Compound	Space group	Case	Theory	Result
orthorhombic InGaAsSb	Pmm2, orthorhombic	-	MACE-MPA-0 (machine-learned potential)	shear modulus (Hill average) 21.85 GPa; Young's modulus (Hill average) 56.79 GPa
cubic LiAg	Pm-3m, cubic	on the lattice of LiPt	MACE-MPA-0 (machine-learned potential)	shear modulus (Hill average) 33.97 GPa; Young's modulus (Hill average) 92.96 GPa; elastic constant C11 144.7 GPa; elastic constant C12 103.9 GPa; elastic constant C44 47.86 GPa; Poisson's ratio (Hill average) 0.368